Computed values

With DFT (r2SCAN), we obtain for Ta2VMoC4 (R3m) a crystal density of 11.10 g/cm³, a ⟨dNN⟩ of 2.163 angstrom, a unit cell dimension a of 3.096 angstrom, a unit-cell edge length c of 30.10 angstrom and a mean bond length between the Ta site and its 6 nearest neighbours of 2.210 angstrom.

With DFT-PBEsol, we obtain for MgHg6Te7 (R3m) a V/N of 34.3 Å³/atom.

Calculations on Cs2AgRhCl6 (Fm-3m) with PBEsol0 yield a V/N of 25.3 Å³/atom.

With DFT (r2SCAN), we obtain for GdGa3O6 (R3) (-1.2% uniaxial strain along [0001]) a frequency of the lowest Γ-point optical mode (negative values denote imaginary frequencies) of 125.3 cm⁻¹.

Calculations on LiSr2AgO4 (P4/mmm) (+3% uniaxial strain along [001]) with HSEsol yield a calculated lowest direct bandgap of 2.530 eV, a strain energy Es of 6.165 meV per atom and a uniaxial normal stress (compression negative) of 4.867 GPa.

Calculations on Mo4AlPt3 (Amm2) with hybrid DFT (HSE06) yield a V/N of 15.0 Å³/atom.

Calculations on Sr2MgN6C6O6 (R-3) with hybrid DFT (HSE06) yield a calculated energy band gap of 5.80 eV.

With PBE0, we obtain for Ga4BAs5 (R3m) (-0.5% uniaxial strain along [11-20]) a calculated lowest direct bandgap of 1.292 eV, a strain energy Es of 0.221 meV per atom and a uniaxial normal stress (compression negative) of -0.677 GPa.

With hybrid DFT (HSE06), we obtain for LiNO2 (Imm2) a crystal density of 2.130 g/cm³, a ⟨dNN⟩ of 1.497 angstrom, a unit cell dimension a of 3.230 angstrom, a lattice parameter b of 5.070 angstrom, a unit-cell edge length c of 5.040 angstrom and a mean bond length between the Li site and its 7 nearest neighbours of 2.270 angstrom.

Calculations on LiTiNO (P-6m2) with DFT (LDA) yield a heat of formation of -2.19 eV/atom.

Calculations on Au3NbSe2Te2 (Cmm2) with DFT (r2SCAN) yield a static dielectric constant of 9.5.

With DFT (LDA), we obtain for MoRhNi (P63/mmc) (remark: doubtful) a V/N of 12.9 Å³/atom.

With DFT (r2SCAN), we obtain for SnGe4C (Imm2) (at 3 GPa) a DOS near EF (about ±0.2 eV) of 0.117 states/eV per atom.

With SevenNet-l3i5+D3(BJ) (machine-learned potential), we obtain for LiSrP (P63/mmc) a V/N of 21.2 Å³/atom.

With DFT-PBEsol, we obtain for WVRu6 (P-6m2) a bulk modulus of 322 GPa.

With DFT-PBEsol, we obtain for Na2InAlSe4 (I-4) a heat of formation of -0.89 eV/atom.

With DFT (r2SCAN), we obtain for CdMg3O4 (R3m) a crystal density of 4.016 g/cm³, a ⟨dNN⟩ of 1.989 angstrom, a unit cell dimension a of 3.291 angstrom, a unit-cell edge length c of 32.98 angstrom and a mean bond length between the Mg site and its 4 nearest neighbours of 1.993 angstrom.

With hybrid DFT (HSE06), we obtain for SrPtP2 (P2/m) (on the lattice of SrPtAs2) a calculated energy band gap of 0.00 eV.

With DFT (r2SCAN), we obtain for AgZnScSe3 (Cm) a calculated lowest direct bandgap of 1.735 eV.

With DFT (LDA), we obtain for LaTeF (P-6m2) a V/N of 22.8 Å³/atom.

With DFT (r2SCAN), we obtain for NaSrAlH6 (F-43m) (+3% shear strain between [001] and [110]) a ⟨dNN⟩ of 1.922 angstrom, a min. Na–1NN distance of 2.583 angstrom and a maximum distance from Na to its first-shell neighbors of 2.654 angstrom.

Calculations on CdSiP2 (I-42d) (+0.5% uniaxial strain along [100]) with DD-PBE0 yield a calculated lowest direct bandgap of 1.885 eV. In the lab, unstrained CdSiP2 (chalcopyrite, I-42d) shows a smallest direct gap of 2.65 eV (293 K, thermoreflectance).

Calculations on Al3P2As (I-4m2) (at 2 GPa) with PET-MAD-S 1.6 (machine-learned potential) yield an average lattice thermal conductivity at 300 K of 59.54 W m⁻¹ K⁻¹, a lattice thermal conductivity κ⊥ (normal to c) at 300 K of 66.83 W m⁻¹ K⁻¹ and a mean κ_lat of the monoisotopic crystal at T = 300 K of 59.54 W m⁻¹ K⁻¹.

With DFT (r2SCAN), we obtain for ZnScGaSe3Te (P1) a heat of formation of -0.98 eV/atom.